- 2H-niobium diselenide: r2SCAN+D3(BJ) lattice constant a 3.459 Å, lattice constant c 12.91 Å, density 6.228 g/cm³, mean distance to the nearest neighbour 2.598 Å, shortest distance from Se to its first shell of neighbours 2.598 Å, longest distance from Se to its first shell of neighbours 2.598 Å; vs observed: a = 3.44 Å, density = 6.25 g/cm³
- Ba3GeS4O [R3m]: MACE-MPA-0 (machine-learned potential) lowest optical phonon at the zone centre (negative if imaginary) 44.56 cm⁻¹